Simulation summary

Task: estimate the r²SCAN+rVV10 result for LaOF(100) [P4/nmm] covered by RbLaO<sub>2</sub>(10-14) [R-3m], fit 2.
Answer: work of separation 1.11 J/m², shortest distance across 2.37 Å and interface dipole -0.771 eV

Q: What does r²SCAN+rVV10 give for Ca<sub>4</sub>Al<sub>6</sub>O<sub>13</sub>(100) [I-43m] covered by ScPdSb(100) [F-43m]?
A: The work of separation is 0.921 J/m², the shortest distance across is 1.97 Å and the interface dipole is 1.59 eV.

Task: estimate the r²SCAN+rVV10 result for FeF<sub>2</sub>(001) [P4<sub>2</sub>/mnm] covered by SrSe(100) [Fm-3m].
Answer: work of separation 1.58 J/m², shortest distance across 2.40 Å and interface dipole -0.669 eV

Q: What does r²SCAN+rVV10 give for P63/mmc Sr(0001) on R-3 SbI3(0001) (remark: this method failed a lab check: work of separation)?
A: The work of separation is 1.99 J/m².

Q: What does r²SCAN+rVV10 give for Sr<sub>3</sub>SiO(100) [Pnma] covered by AlAs(110) [F-43m]?
A: The work of separation is 0.870 J/m², the shortest distance across is 2.53 Å and the interface dipole is 2.26 eV.

Task: estimate the r²SCAN+rVV10 result for FePt(101) [P4/mmm] covered by LaCd(111) [Pm-3m].
Answer: work of separation 2.88 J/m², shortest distance across 2.76 Å and contact potential -1.08 eV

Task: estimate the r²SCAN+rVV10 result for IrO<sub>2</sub>(100) [P4<sub>2</sub>/mnm] covered by Ta<sub>2</sub>GaC(0001) [P6<sub>3</sub>/mmc], fit 3.
Answer: work of separation 5.68 J/m², shortest distance across 1.91 Å and contact potential -1.19 eV

Task: estimate the r²SCAN+rVV10 result for I4/mmm La2BiO2(103) on P63/mmc Pr(0001).
Answer: work of separation 1.42 J/m², shortest distance across 2.29 Å and contact potential 0.0682 eV

Task: estimate the r²SCAN+rVV10 result for I4/mcm Hf2Si(211) on I4/mcm Hf2Ge(211), fit 2.
Answer: work of separation 4.81 J/m², shortest distance across 2.62 Å and contact potential -0.0196 eV

Q: What does r²SCAN+rVV10 give for CaF<sub>2</sub>(110) [Fm-3m] covered by Ca<sub>2</sub>Ta<sub>2</sub>O<sub>7</sub>(110) [Fd-3m]?
A: The work of separation is 1.02 J/m², the shortest distance across is 2.06 Å and the interface dipole is 1.33 eV.

Task: estimate the r²SCAN+rVV10 result for La<sub>2</sub>Hf<sub>2</sub>O<sub>7</sub>(110) [Fd-3m] covered by ZrGeTe<sub>4</sub>(010) [Cmc2<sub>1</sub>].
Answer: work of separation 0.466 J/m², shortest distance across 3.08 Å and interface dipole 0.0582 eV

Q: What does r²SCAN+rVV10 give for AlGaAs<sub>2</sub>(100) [P-4m2] [zincblende (110)] covered by BN(110) [F-43m], fit 2?
A: The work of separation is 0.242 J/m², the shortest distance across is 3.18 Å and the interface dipole is -0.0303 eV.